Computed values

ZnO, N_O-Zn_i associate, ground-state configuration in each charge state by HSE (remark: not checked against measurements) -> ΔEf (q = +2, EF = E_VBM) at a hydrostatic volume change ΔV/V0 = -1.5% 229 meV, ΔEf (q = +2, EF = E_VBM) at a hydrostatic volume change ΔV/V0 = +1.5% -234 meV, formation energy at -2% (001) biaxial strain relative to the unstrained crystal, charge state +2, Fermi level at the valence band maximum 390 meV, formation energy at +2% (001) biaxial strain relative to the unstrained crystal, charge state +2, Fermi level at the valence band maximum -437 meV, change in defect formation energy at -1% strain under uniaxial stress along [100] for charge state +2, most favorable orientation, Fermi level at the VBM 81 meV, change in defect formation energy at +1% strain under uniaxial stress along [100] for charge state +2, most favorable orientation, Fermi level at the VBM -43 meV
Si2N2O (space group Cmc21), Al on Si's site next to a vacancy of O, in its lowest form at each charge by HSE (remark: not checked against measurements) -> ΔEf (q = +1, EF = E_VBM) at a hydrostatic volume change ΔV/V0 = -1.5% 107 meV, ΔEf (q = +1, EF = E_VBM) at a hydrostatic volume change ΔV/V0 = +1.5% -134 meV, formation energy at -2% (001) biaxial strain relative to the unstrained crystal, charge state +1, Fermi level at the valence band maximum 33 meV, formation energy at +2% (001) biaxial strain relative to the unstrained crystal, charge state +1, Fermi level at the valence band maximum -318 meV, strain-induced shift in formation energy for charge state q = +1 with EF at the valence band maximum, uniaxial stress along [100], ε = -1% -64 meV, strain-induced shift in formation energy for charge state q = +1 with EF at the valence band maximum, uniaxial stress along [100], ε = +1% 41 meV
sapphire (Al2O3), Zn_Al-V_O associate, ground-state configuration in each charge state by HSE (remark: not checked against measurements) -> ΔEf (q = -1, EF = E_VBM) at a hydrostatic volume change ΔV/V0 = -1.5% 67 meV, ΔEf (q = -1, EF = E_VBM) at a hydrostatic volume change ΔV/V0 = +1.5% -76 meV, formation energy at -2% (001) biaxial strain relative to the unstrained crystal, charge state -1, Fermi level at the valence band maximum 30 meV, formation energy at +2% (001) biaxial strain relative to the unstrained crystal, charge state -1, Fermi level at the valence band maximum -307 meV, change in defect formation energy at -1% strain under uniaxial stress along [100] for charge state -1, most favorable orientation, Fermi level at the VBM -28 meV, change in defect formation energy at +1% strain under uniaxial stress along [100] for charge state -1, most favorable orientation, Fermi level at the VBM -83 meV
monoclinic Ga2O3, C_O-Ge_Ga associate, ground-state configuration in each charge state by HSE (remark: not checked against measurements) -> ΔEf (q = -1, EF = E_VBM) at a hydrostatic volume change ΔV/V0 = -1.5% 135 meV, ΔEf (q = -1, EF = E_VBM) at a hydrostatic volume change ΔV/V0 = +1.5% -135 meV, formation energy at -2% (001) biaxial strain relative to the unstrained crystal, charge state -1, Fermi level at the valence band maximum 290 meV, formation energy at +2% (001) biaxial strain relative to the unstrained crystal, charge state -1, Fermi level at the valence band maximum -385 meV, strain-induced shift in formation energy for charge state q = -1 with EF at the valence band maximum, uniaxial stress along [100], ε = -1% 64 meV, strain-induced shift in formation energy for charge state q = -1 with EF at the valence band maximum, uniaxial stress along [100], ε = +1% -66 meV
hexagonal La2O3 (space group P-3m1), F on O's site next to Sr on La's site, in its lowest form at each charge by HSE (remark: not checked against measurements) -> hydrostatic strain-induced shift in formation energy for charge state q = 0 at ΔV/V = -1.5% 38 meV, hydrostatic strain-induced shift in formation energy for charge state q = 0 at ΔV/V = +1.5% -46 meV, formation energy at -2% (001) biaxial strain relative to the unstrained crystal, q = 0 125 meV, formation energy at +2% (001) biaxial strain relative to the unstrained crystal, q = 0 -154 meV, E_form(ε = -1%) − E_form(ε = 0), uniaxial σ ∥ [100], q = 0, lowest-energy orientation 8 meV, E_form(ε = +1%) − E_form(ε = 0), uniaxial σ ∥ [100], q = 0, lowest-energy orientation -21 meV
HfZrO4 (space group Pc), F on O's site next to Ti on Hf's site, an ordered alloy, in its lowest form at each charge by HSE (remark: the supercell may bias an open shell's anisotropy; not checked against measurements) -> hydrostatic strain-induced shift in formation energy for charge state q = 0 at ΔV/V = -1.5% -27 meV, hydrostatic strain-induced shift in formation energy for charge state q = 0 at ΔV/V = +1.5% 13 meV, formation energy at -2% (001) biaxial strain relative to the unstrained crystal, q = 0 -106 meV, formation energy at +2% (001) biaxial strain relative to the unstrained crystal, q = 0 4 meV, change in defect formation energy at -1% strain under uniaxial stress along [100], charge state 0 -14 meV, change in defect formation energy at +1% strain under uniaxial stress along [100], charge state 0 5 meV
3C-SiC (space group F-43m), vacancy of Si next to interstitial H, in its lowest form at each charge by HSE (remark: the spin is unsure; not checked against measurements) -> ΔEf (q = -1, EF = E_VBM) at a hydrostatic volume change ΔV/V0 = -1.5% 61 meV, ΔEf (q = -1, EF = E_VBM) at a hydrostatic volume change ΔV/V0 = +1.5% -72 meV, strain-induced change in formation energy of the defect in charge state -1 with the Fermi level at the valence band maximum, most favourable orientation, (001) biaxial strain of -2% -35 meV, strain-induced change in formation energy of the defect in charge state -1 with the Fermi level at the valence band maximum, most favourable orientation, (001) biaxial strain of +2% -324 meV, change in defect formation energy at -1% strain under uniaxial stress along [110] for charge state -1, most favorable orientation, Fermi level at the VBM -60 meV, change in defect formation energy at +1% strain under uniaxial stress along [110] for charge state -1, most favorable orientation, Fermi level at the VBM -90 meV
zinc-blende GaP (space group F-43m), Cd on Ga's site next to a vacancy of P, in its lowest form at each charge by HSE (remark: not checked against measurements) -> hydrostatic strain-induced shift in formation energy for charge state q = 0 at ΔV/V = -1.5% -83 meV, hydrostatic strain-induced shift in formation energy for charge state q = 0 at ΔV/V = +1.5% 63 meV, formation energy shift for q = 0 under -2% in-plane biaxial strain on (001), energetically preferred orientation -165 meV, formation energy shift for q = 0 under +2% in-plane biaxial strain on (001), energetically preferred orientation 59 meV, E_form(ε = -1%) − E_form(ε = 0), uniaxial σ ∥ [110], q = 0, lowest-energy orientation -59 meV, E_form(ε = +1%) − E_form(ε = 0), uniaxial σ ∥ [110], q = 0, lowest-energy orientation -7 meV